Computed values

the reaction TaH3(cyclo[CCHCHCHCH])(Cp)* → TaH3(Cp)* + cyclo[CCHCHCHCH]* on Si-terminated TaSi2(10-12); RPBE//rev-vdW-DF2 (remark: the barrier may be too low, as DFT didn't follow the whole path); activation barrier from the adsorbed reactant: 0.52 eV
interstitial H at the coincidence interface of Al-terminated θ-CuAl2(001) with Ti(0001), one impurity atom per 1.08 nm², near-coincidence match of 3:15 surface cells, in-plane rotation 15°, misfit accommodated by straining the titanium 0.1% and -3.6%; r2SCAN meta-GGA (remark: this method missed its lab check; an idealized interface, with no sites tried inside the Ti; the partner has distorted; the host has moments that may be an artifact; the interface was relaxed in a higher electronic state; the conductor would break within itself first); Rice-Wang change in the work of separation per solute atom (negative if embrittling) (solute on the CuAl2 fracture surface): 0.39 eV; change in the work of separation per area (solute on the CuAl2 fracture surface): 0.06 J/m²
reactant-side complex along the gas-phase abstraction path from IrCl3 + CH3 to IrCl2 + CH3Cl, total spin 3/2; PW6B95-D3(BJ)//ωB97X-D3(BJ) (remark: not checked against measurements; strong spin-orbit coupling is left out); enthalpy at 298 K relative to the separated reactants: -176.6 kJ/mol
4H-silicon carbide, potassium substitutional on carbon, site 2b, first coordination shell 4 × Si, average site–Si distance 1.88 Å; HSE06 hybrid DFT; distance from the K atom to its nearest neighbour, Si (charge +2): 2.62 Å; displacement of the K atom from the lattice site (charge +2): 0.06 Å; distance from the K atom to its nearest neighbour, Si (charge +1): 2.65 Å; displacement of the K atom from the lattice site (charge +1): 0.02 Å; distance from the K atom to its nearest neighbour, Si (charge 0): 2.42 Å; displacement of the K atom from the lattice site (charge 0): 0.90 Å
AlIr (space group #221), free-standing 1.21 nm diameter [110] nanowire, 36-atom Al18Ir18 repeat unit, axial transport at 300 K; PBEsol on rescaled r²SCAN geometries (remark: not checked against measurements; functionals differ widely on its moments); ballistic conductance: 11.1 G₀; ballistic conductance per cross-sectional area: 0.755 ×10¹⁵ S/m²; ratio to the bulk's ballistic conductance per area: 2.35; ratio to the bulk's conductivity (at the same constant relaxation time): 0.943
low-density non-crystalline InGaZnO4 (mass density 5.53 g/cm³), In atom (with a share of the trapped electrons; neighbours O at 2.12, 2.21, 2.24 and 2.42 Å; nearest metal In at 2.77 Å; 4.03 Å from the defect) at interstitial H (charge -1; as a hydroxyl; nearest metals Zn at 2.4 Å, Zn at 2.4 Å, Ga at 2.5 Å, In at 2.9 Å and Ga at 2.9 Å); LAK on r²SCAN geometries (remark: such values missed their lab check, which had only other elements; a learned potential made the glass; metals trap two of the electrons, and in HSE06 such forms are almost never as stable as charge +1; includes a lasting rearrangement of the glass); quadrupole coupling C_Q of ¹¹⁵In: -353 MHz; field-gradient asymmetry η: 0.14
diamond (carbon), aluminum-arsenic pair (Al_C–As_C), charge-state-specific ground-state geometry; HSE06 hybrid DFT (remark: the pair may not be bound); transition level above valence band (+1/0): 1.12 eV; pressure coefficient of the transition level's height above the valence band (+1/0): 9 meV/GPa; pressure coefficient of the transition level's depth below the conduction band (+1/0): -4 meV/GPa
Si at the Σ11 (113)[1-10] symmetric tilt grain boundary of fcc Cu, replacing copper 1.2 Å from the grain-boundary plane, one solute atom for every 0.85 nm²; r2SCAN meta-GGA (remark: this method missed its lab check); segregation energy from a substitutional site in bulk Cu (negative if bound): -0.08 eV
CH3O on F-precovered Ir(111) (11.6 F/nm²), slab area 1.03 × 10⁻¹⁴ cm² per cell; rev-vdW-DF2; shortest bond from adsorbate O to surface Ir: 2.16 Å; C-H bond length within the adsorbate: 1.10 Å; C-O bond length within the adsorbate: 1.47 Å
amorphous InGaZnO_x (In/Ga/Zn molar ratio 10/1/1), O atom (bonded to 3 In; to 4 In without the defect; 2.24 Å from the defect) at an O vacancy (charge +2; the missing O was bonded to 3 In; nearest metals In at 1.9 Å, In at 2.2 Å, In at 2.6 Å, In at 3.5 Å and In at 3.7 Å); r2SCAN meta-GGA (remark: not checked against measurements; a learned potential made the glass; the structure isn't a minimum in HSE06; includes a lasting rearrangement of the glass; without the cell's charged background, about 0.2 eV higher per unit of positive charge; with the core hole its sign may differ); initial-state O 1s binding-energy shift (relative to its element's mean in the defect-free film): -0.36 eV; initial-state O 1s binding-energy shift (relative to the same atom without the defect): -0.22 eV
YAl3N4 (space group Cm), interstitial Ru, an ordered alloy, with the pure elements as reservoirs; r²SCAN with HSE06 band edges (remark: a lower state may be missing; the guest may have taken a host atom's site; not checked against measurements); formation energy with Fermi level in mid gap: 3.31 eV; most stable charge with Fermi level in mid gap: 2 e
α-germanium, zirconium at a substitutional site, charge-state-specific ground-state geometry; HSE06 hybrid DFT; change in formation energy at a hydrostatic volume change of -1.5% (charge 0): 35 meV; change in formation energy at a hydrostatic volume change of +1.5% (charge 0): -39 meV; change in formation energy at -2% biaxial strain in the (001) plane in the most favourable orientation (charge 0): 23 meV; change in formation energy at +2% biaxial strain in the (001) plane in the most favourable orientation (charge 0): -103 meV; change in formation energy at -1% strain under uniaxial stress along [110] in the most favourable orientation (charge 0): -43 meV; change in formation energy at +1% strain under uniaxial stress along [110] in the most favourable orientation (charge 0): -70 meV
two-atom system of uncharged Co and Bi in free space, lowest electronic state found, unrestricted calculation; scalar-relativistic r²SCAN; expectation value of S² (0.35 Å apart): 6.01; expectation value of S² (0.4 Å apart): 2.02; expectation value of S² (0.45 Å apart): 2.01; expectation value of S² (0.5 Å apart): 2.01; expectation value of S² (0.6 Å apart): 2.01; expectation value of S² (0.7 Å apart): 2.01
isolated O adatom on an unsupported 1T-SnS2 monolayer; HSE06 hybrid DFT (remark: the defect holds the carrier little better than the perfect sheet does; the same atoms are lower as another defect; one charge is never the lowest in HSE06 (negative U); such values missed their lab check); transition level above valence band (+1/0): -0.33 eV; transition level below conduction band (+1/0): 2.86 eV; transition level relative to the vacuum level (+1/0): -7.77 eV
the reaction AlFI2* → AlFI* + I* on Al/Co-terminated CoAl(110); rev-vdW-DF2 (remark: this method missed its lab check; an adsorbate has partly split); activation barrier from the adsorbed reactant: 0.17 eV
chlorine-passivated silicon (110) surface, reaction GeH4(g) + Cl* → H* + GeH3Cl(g) (exchange with a surface group; the two bonds swap partners) at a surface Si atom, slab model with a 1.25 nm² lateral cell; transition-state theory on HSE06-D3(BJ)//r²SCAN+rVV10 (remark: not checked against measurements; includes the strain of a crowded layer); log10 of the rate of crossing the barrier in s⁻¹ (from the gas at 1 Torr, per free site, 400 °C): -13.9; log10 of the rate of crossing the barrier in s⁻¹ (from the gas at 1 Torr, per free site, 600 °C): -10.1; log10 of the rate of crossing the barrier in s⁻¹ (from the gas at 1 Torr, per free site, 800 °C): -7.6; log10 of the rate of crossing the barrier in s⁻¹ (from the gas at 1 Torr, per free site, 1000 °C): -6.0; log10 of the rate constant of crossing the barrier in s⁻¹ (from the adsorbed state, 400 °C): -6.7
a single Pt adatom on Al(111); r²SCAN+rVV10; energy change on exchange with a surface atom: -0.825 eV
an isolated pair of neutral Cl and Ru atoms, lowest electronic state found, head-on collision, by centre-of-mass energy; scalar-relativistic ωB97M-V (remark: not checked against measurements); distance of closest approach (at 1000 eV): 0.553 Å; distance of closest approach (at 3000 eV): 0.379 Å
a-HfO2 with a surface OH coverage of 6.7 per nm², reaction OH* + benzotriazole → C6H4N3* + H2O, at a gas pressure of 10 Pa, in a 1.19 nm² simulation cell; transition-state theory on r²SCAN+rVV10 (remark: not checked against measurements; one patch of a glass that a learned potential made; other bonds change too); Arrhenius activation energy of desorption of the gaseous product (250 °C): 1.84 eV; log10 of the prefactor of desorption of the gaseous product in s⁻¹ (250 °C): 16.8; log10 of the rate constant of desorption of the gaseous product in s⁻¹ (250 °C): -0.9
wurtzite aluminum nitride, molybdenum interstitial; r2SCAN meta-GGA (remark: the spin is unsure; a lower state may be missing); local moment on the Mo atom (charge +1, in its PAW sphere): 0.71 μB
α-cristobalite SiO2(101) slab with single (Q3) silanols at a coverage of 4.9 nm⁻², N atom (in a molecule with no bond to the surface; bonded to 2 C and Si; accepting an H bond from O) of intact adsorbed trimethyl(pyrrolidino)silane, at a coverage of 0.61/nm²; r²SCAN ΔSCF on r²SCAN+rVV10 geometries (remark: not checked against measurements); core-level N 1s binding-energy shift (relative to N bonded to 2 C and Si in gaseous SiMe3(NC4H8)): 0.77 eV; initial-state part of the N 1s shift (relative to N bonded to 2 C and Si in gaseous SiMe3(NC4H8)): 1.50 eV; final-state (screening) part of the N 1s shift (relative to N bonded to 2 C and Si in gaseous SiMe3(NC4H8)): -0.73 eV
Ca-substituted Pbca HfO2 (antipolar orthorhombic), Ca/(all cations) = 3.12%, compensating O vacancy site fraction = 1.56%, +1% biaxial strain relative to the polar phase's (111) plane, lowest-energy orientation for this phase, one Hf31CaO63 SQS cell; r²SCAN+rVV10 (remark: not checked against measurements); energy relative to the polar Pca21 film: -12.0 meV per formula unit
amorphous InGaZnO_x (In/Ga/Zn molar ratio 2/3/1), Ga atom (bonded to 4 O; 3.46 Å from the defect) at an O vacancy (charge +2; the missing O was bonded to 1 In, 1 Ga and 1 Zn; nearest metals In at 2.8 Å, Zn at 2.9 Å, Ga at 3.1 Å, In at 3.3 Å and Ga at 3.5 Å); HSE06 on r²SCAN geometries (remark: such values missed their lab check; a learned potential made the glass; includes a lasting rearrangement of the glass); quadrupole coupling C_Q of ⁷¹Ga: -11.0 MHz
two-atom system of uncharged Y and Lu in free space, lowest electronic state found, unrestricted calculation; scalar-relativistic r²SCAN; expectation value of S² (2.4 Å apart): 6.08; expectation value of S² (2.6 Å apart): 6.04